rhombohedral Ba2CrO6Ru (R-3m), transition: Curie
functional: PBE force theorem, Monte Carlo
Curie temperature T$_C$ from force-theorem exchange parameters: 563 K